Within r2SCAN+rVV10, a Nb-for-Cr substitution in CrIr3 (Pm-3m) (1 in 8) (remark: doubtful) is found to have a net spin magnetisation per cell of 9.87 Bohr magnetons. A neutral In vacancy (site 1 of 2) in In2Al4N5As (P3m1) (48-atom cell) was studied in r2SCAN+D4 (remark: doubtful: the moment doesn't fit the electron count, so bands are partly filled on this k-mesh), where its net spin magnetisation per cell equals 1.25 Bohr magnetons and its maximum local spin moment equals 0.356 Bohr magnetons. An Ag-for-Zn substitution (site 3 of 3) in Zn3Mo2O9 (P21/m) (1 in 6) was studied in r²SCAN, where its net spin magnetisation per cell equals 1 Bohr magnetons and its maximum local spin moment equals 0.482 Bohr magnetons. Cs6Na3Ir3O2Cl16 (P-1) (far pair) was studied in optPBE-vdW, where its net spin magnetisation per cell equals 2.001 Bohr magnetons and its maximum local spin moment equals 0.419 Bohr magnetons. Within GGA-PBEsol, neutral P on the In site (site 2 of 3) in InAlPSb (Pmm2) (24-atom cell) (remark: doubtful) is found to have a net spin magnetisation per cell of 0.140 Bohr magnetons and a maximum local spin moment of 0.017 Bohr magnetons. A neutral Te-on-Pb antisite (site 7 of 7) in Pb7S5SeTe (Imm2) (28-atom cell) was studied in DFT-LDA, where its net spin magnetisation per cell equals 0.000 Bohr magnetons and its maximum local spin moment equals 0.000 Bohr magnetons. Neutral Mg on the Ga site in Mg2Ga3AlO8 (R3m) (28-atom cell) was studied in r2SCAN+rVV10, where its net spin magnetisation per cell equals 1 Bohr magnetons and its maximum local spin moment equals 0.308 Bohr magnetons. Within rVV10, the neutral Ca vacancy in CaSn2S5 (Pmmn) (32-atom cell) is found to have a net spin magnetisation per cell of 2 Bohr magnetons and a maximum local spin moment of 0.339 Bohr magnetons. Within AM05, Sc substituting for Sr in Ba2SrCl6 (Immm) (1 in 4) is found to have a net spin magnetisation per cell of 1 Bohr magnetons and a maximum local spin moment of 0.889 Bohr magnetons. An Ag-for-Ca substitution in monocalcium aluminate (CaAl2O4) (P21/m) (1 in 4) was studied in r2SCAN+D3(BJ), where its net spin magnetisation per cell equals 1 Bohr magnetons and its maximum local spin moment equals 0.449 Bohr magnetons. Neutral Li on the Y site in Li2LaYTe4 (P2/m) (32-atom cell) was studied in MS-B86bl (remark: doubtful: the moment doesn't fit the electron count, so bands are partly filled on this k-mesh), where its net spin magnetisation per cell equals 1.011 Bohr magnetons and its maximum local spin moment equals 0.096 Bohr magnetons. Within GGA-PBEsol, the neutral Bi vacancy (site 1 of 2) in RbKSn2Bi2 (P3m1) (24-atom cell) (remark: doubtful) is found to have a net spin magnetisation per cell of 0.334 Bohr magnetons and a maximum local spin moment of 0.036 Bohr magnetons. Within DFT-LDA, an I-for-Se substitution (site 1 of 3) in Rb2Sb2SSe3 (P1) (1 in 12) is found to have a net spin magnetisation per cell of 1 Bohr magnetons and a maximum local spin moment of 0.696 Bohr magnetons. An Au-for-Sn substitution in chalcopyrite zinc tin arsenide (10% Au) was studied in MS1 (remark: doubtful: the moment doesn't fit the electron count, so bands are partly filled on this k-mesh), where its net spin magnetisation per cell equals 0.749 Bohr magnetons and its maximum local spin moment equals 0.101 Bohr magnetons. Within GGA-PBEsol, an As-for-O substitution in 2H-YCuO2 (P63/mmc) (1 in 16) (remark: doubtful: the cell isn't fully relaxed) is found to have a net spin magnetisation per cell of 0.112 Bohr magnetons and a maximum local spin moment of 0.026 Bohr magnetons. Within HSE, a S-for-O substitution (next to 4 Ga) in CuGa5O8 (F-43m) (1 in 16) is found to have a net spin magnetisation per cell of 0.000 Bohr magnetons and a maximum local spin moment of 0.000 Bohr magnetons. An Ir-for-Si substitution in akimotoite (magnesium metasilicate) (1 in 14) was studied in DFT-LDA, where its net spin magnetisation per cell equals 0.999 Bohr magnetons and its maximum local spin moment equals 0.620 Bohr magnetons. Within r²SCAN, a Mn-for-W substitution in h-tungsten(VI) oxide (P6/mmm) (1 in 6) (remark: doubtful) is found to have a net spin magnetisation per cell of 1 Bohr magnetons. A neutral Mg-on-Sn antisite in MgGa2SnN4 (Pm) (32-atom cell) was studied in AM05 (remark: doubtful: the moment doesn't fit the electron count, so bands are partly filled on this k-mesh), where its net spin magnetisation per cell equals 1.885 Bohr magnetons and its maximum local spin moment equals 0.485 Bohr magnetons. A Ca-for-La substitution in Ba2LaTaO6 (R-3) (1 in 4) was studied in GGA-PBEsol, where its net spin magnetisation per cell equals 1 Bohr magnetons and its maximum local spin moment equals 0.067 Bohr magnetons. A Pt-for-vanadium substitution in tetragonal zircon BVO (I41/amd) (1 in 6) was studied in r2SCAN+rVV10, where its net spin magnetisation per cell equals 1 Bohr magnetons and its maximum local spin moment equals 0.294 Bohr magnetons. Ag substituting for Zn in LiZn2GaO4 (I-42m) (1 in 8) was studied in PBE0, where its net spin magnetisation per cell equals 1 Bohr magnetons and its maximum local spin moment equals 0.298 Bohr magnetons. Within r2SCAN+D3(BJ), the neutral I vacancy (site 1 of 2) in KNa2ScI6 (R3) (30-atom cell) is found to have a net spin magnetisation per cell of 1 Bohr magnetons and a maximum local spin moment of 0.407 Bohr magnetons. Within r²SCAN, a Pt-for-Na substitution in NaAg2BiBr6 (R3) (1 in 4) (remark: doubtful) is found to have a net spin magnetisation per cell of 0.250 Bohr magnetons and a maximum local spin moment of 0.192 Bohr magnetons. A Te-for-Br substitution in Cs2LiIrBr6 (P-3m1) (1 in 18) was studied in DFT-LDA, where its net spin magnetisation per cell equals 1 Bohr magnetons and its maximum local spin moment equals 0.260 Bohr magnetons. A Lu-for-Ba substitution in scheelite-type barium tungstate (1 in 4) was studied in r²SCAN (remark: doubtful), where its net spin magnetisation per cell equals 1 Bohr magnetons. Within PBEsol+SOC, a Gd-for-Sc substitution in delafossite ScCuO2 (R-3m) (1 in 7) is found to have a net spin magnetisation per cell of 6.954 Bohr magnetons, a maximum local spin moment of 6.705 Bohr magnetons and a maximum absolute local orbital moment of 0.024 Bohr magnetons. Neutral Mn on the Br site in K4MnBr6 (R-3c) (44-atom cell) was studied in r²SCAN, where its net spin magnetisation per cell equals 24 Bohr magnetons and its maximum local spin moment equals 4.616 Bohr magnetons. Within r²SCAN, a vanadium-for-Ga substitution in wurtzite gallium nitride (1 in 24) is found to have a net spin magnetisation per cell of 2 Bohr magnetons. A neutral Nb interstitial in TaNbO5 (P2/m) (28-atom cell) was studied in DFT-LDA (remark: doubtful), where its net spin magnetisation per cell equals 0.053 Bohr magnetons and its maximum local spin moment equals 0.030 Bohr magnetons. A P-for-O substitution (site 2 of 2) in NaZnSO4F (C2/c) (1 in 16) was studied in DFT-LDA, where its net spin magnetisation per cell equals 1 Bohr magnetons and its maximum local spin moment equals 0.904 Bohr magnetons. Neutral O in an interstitial position in FrCu3S2 (P-3m1) (36-atom cell) was studied in r²SCAN (remark: doubtful: the moment doesn't fit the electron count, so bands are partly filled on this k-mesh), where its net spin magnetisation per cell equals 1.895 Bohr magnetons and its maximum local spin moment equals 0.445 Bohr magnetons.